At the PET-OMAD-S (machine-learned potential) level, Cu2Sn3 (space group P-3m1) shows a lowest optical phonon at the zone centre (negative if imaginary) of 60.68 cm⁻¹. According to SevenNet-l3i5+D3(BJ) (machine-learned potential), GePtO4 (space group I4_1md) has a lowest optical phonon at the zone centre (negative if imaginary) of -28.99 cm⁻¹. According to r²SCAN, Co2GaGe2 (space group P-3m1) has a lowest optical phonon at the zone centre (negative if imaginary) of 137.7 cm⁻¹. According to rVV10, SnTeS4 (space group C2/m) has a lowest optical phonon at the zone centre (negative if imaginary) of 47.07 cm⁻¹. According to PET-OMAD-S (machine-learned potential), hexagonal Ni3Sn (+0.8% biaxial strain in the (0001) plane) has a lowest optical phonon at the zone centre (negative if imaginary) of 96.09 cm⁻¹. According to GGA-PBEsol, mercuric fluoride (space group Pnma) (+1% uniaxial strain along [100]) has a lowest optical phonon at the zone centre (negative if imaginary) of 35.07 cm⁻¹. According to PET-OMat-S (machine-learned potential), Zr4AgZn3 (space group P4/mmm) has a lowest optical phonon at the zone centre (negative if imaginary) of 64.33 cm⁻¹. At the PET-OMat-S (machine-learned potential) level, Sc3AuGa2 (space group P4/mmm) shows a lowest optical phonon at the zone centre (negative if imaginary) of 67.87 cm⁻¹. At the r²SCAN level, Ba2Ag3Ga (space group Pmm2) shows a lowest optical phonon at the zone centre (negative if imaginary) of 60.24 cm⁻¹. According to SevenNet-l3i5 (machine-learned potential), Hg2Cd2Se3Te (space group Pm) has a lowest optical phonon at the zone centre (negative if imaginary) of 19.55 cm⁻¹. At the HSE06 level, WCo3Al2 (space group P4/mmm) (+1.5% biaxial strain in the (001) plane) shows a lowest optical phonon at the zone centre (negative if imaginary) of 119.1 cm⁻¹. At the PET-OMat-S (machine-learned potential) level, NiCu2Sn4 (space group C2/m) (-1% uniaxial strain along [001]) shows a lowest optical phonon at the zone centre (negative if imaginary) of 65.40 cm⁻¹. According to MACE-MPA-0 (machine-learned potential), La6N4SO (space group C2/m) has a lowest optical phonon at the zone centre (negative if imaginary) of 50.01 cm⁻¹. At the PET-OMat-S (machine-learned potential) level, Pt7Cu (space group Fm-3m) shows a lowest optical phonon at the zone centre (negative if imaginary) of 72.57 cm⁻¹. According to r²SCAN+rVV10, hafnium ditelluride (space group P6_3mc) (+2% biaxial strain in the (0001) plane, other dimensions held) has a lowest optical phonon at the zone centre (negative if imaginary) of 14.91 cm⁻¹. According to PET-OMAD-S (machine-learned potential), CsRbH4N2 (space group Pm) has a lowest optical phonon at the zone centre (negative if imaginary) of 52.65 cm⁻¹.